compound	functional	remark	thermodynamic energy threshold E_thr at 0 K [eV]
gas-phase dissociative ionization e⁻ + Ti(vinyl)(OMe)3 → Ti(OMe)3⁺ + C2H3 + 2 e⁻	PBE0-D3(BJ)//ωB97X-D3(BJ)	not checked against measurements	9.31
gas-phase dissociative electron attachment e⁻ + MoEtCl3 → MoCl3⁻ + C2H5	PBE0-D3(BJ)//ωB97X-D3(BJ)	not checked against measurements	-0.23